First-principles data

Calculations on tetragonal P42/nmc Hf0.5Zr0.5O2 with Ti substituting 12.5% of the cations (clamped to the polar phase's (001) plane at -2% biaxial strain, in its own lowest orientation, one quasi-random Hf14Zr14Ti4O64 cell) with GGA-PBEsol (remark: the same calculation in r2SCAN+rVV10 missed its lab check; the tetragonal cell is distorted, and is tetragonal only on average) yield a ΔE vs. polar Pca21 film of 8.9 meV per formula unit.
Calculations on vacancy-compensated Y-doped HfO2 in the antipolar Pbca structure, 6.25% Y on cation sites, 1.56% V_O on O sites (clamped to the polar phase's (111) plane at -3% biaxial strain, in its own lowest orientation, one quasi-random Hf30Y2O63 cell) with HSE06 on r2SCAN+rVV10 geometries (remark: not checked against measurements) yield a ΔE vs. polar Pca21 film of -10.3 meV per formula unit.
With LDA, we obtain for Gd-doped monoclinic HfO2 (P21/c) with Gd on 6.25% of cation sites and charge-compensating vacancies on 1.56% of O sites (clamped to the polar phase's (111) plane at +1% biaxial strain, in its own lowest orientation, one quasi-random Hf30Gd2O63 cell) (remark: not checked against measurements; the monoclinic phase is strongly distorted) a ΔE vs. polar Pca21 film of 65.0 meV per formula unit.
Calculations on orthorhombic (oIII, Pca2_1) ZrO2 with 3.12% of its oxygen sites left vacant without charge compensation (clamped to the polar phase's (001) plane at 0% biaxial strain, in its own lowest orientation, Zr32O62 cell) with GGA-PBEsol (remark: not checked against measurements) yield a ΔE vs. polar Pca21 film of 0.0 meV per formula unit.
Calculations on Sc-doped monoclinic HfO2 (P21/c) with Sc on 6.25% of cation sites and charge-compensating vacancies on 1.56% of O sites (clamped to the polar phase's (001) plane at +1% biaxial strain, in its own lowest orientation, one quasi-random Hf30Sc2O63 cell) with HSE06 on r2SCAN+rVV10 geometries (remark: not checked against measurements) yield a ΔE vs. polar Pca21 film of -61.7 meV per formula unit.
With HSE06 on r2SCAN+rVV10 geometries, we obtain for t-HfO2:Be (P42/nmc) with 3.12% Be on the cation sublattice and 1.56% charge-compensating V_O on the O sublattice (clamped to the polar phase's (001) plane at -2% biaxial strain, in its own lowest orientation, one quasi-random Hf31BeO63 cell) (remark: the same calculation in r2SCAN+rVV10 missed its lab check; the tetragonal cell is distorted, and is tetragonal only on average) a ΔE vs. polar Pca21 film of 17.1 meV per formula unit.
Calculations on monoclinic (P21/c) HfO2 with La on 6.25% of the cation sites and compensating vacancies on 1.56% of the O sites (clamped to the polar phase's (001) plane at +3% biaxial strain, in its own lowest orientation, one quasi-random Hf30La2O63 cell) with LDA (remark: not checked against measurements) yield a ΔE vs. polar Pca21 film of -83.3 meV per formula unit.
Calculations on vacancy-compensated Sc-doped HfO2 in the antipolar Pbca structure, 12.5% Sc on cation sites, 3.12% V_O on O sites (clamped to the polar phase's (001) plane at 0% biaxial strain, in its own lowest orientation, one quasi-random Hf28Sc4O62 cell) with LDA (remark: not checked against measurements) yield a ΔE vs. polar Pca21 film of -3.9 meV per formula unit.
With LDA, we obtain for antipolar orthorhombic (Pbca) HfO2 with In on 6.25% of the cation sites and compensating vacancies on 1.56% of the O sites (clamped to the polar phase's (111) plane at -2% biaxial strain, in its own lowest orientation, one quasi-random Hf30In2O63 cell) (remark: not checked against measurements) a ΔE vs. polar Pca21 film of -11.4 meV per formula unit.
Calculations on antipolar orthorhombic (Pbca) Hf0.5Zr0.5O2 with uncompensated vacancies on 3.12% of the O sites (clamped to the polar phase's (111) plane at 0% biaxial strain, in its own lowest orientation, one quasi-random Hf16Zr16O62 cell) with LDA (remark: not checked against measurements) yield a ΔE vs. polar Pca21 film of -17.8 meV per formula unit.
With GGA-PBEsol, we obtain for vacancy-compensated La-doped ZrO2 in the antipolar Pbca structure, 6.25% La on cation sites, 1.56% V_O on O sites (clamped to the polar phase's (001) plane at -3% biaxial strain, in its own lowest orientation, one quasi-random Zr30La2O63 cell) (remark: not checked against measurements) a ΔE vs. polar Pca21 film of -66.9 meV per formula unit.